DFT results

| Formula | System | Method | Remark | Distance between B and its nearest Ge neighbour [Å] | 2nd shortest B-Ge interatomic distance around B [Å] | d(B–Ge) for the 3rd–4th nearest Ge atoms [Å] |
|---|---|---|---|---|---|---|
| Ge | B at an interstitial site, charge state -1 | DFT (PBEsol) | rough, as its electronic state depends on the k-points | 2.06 | 2.06 | 2.15 |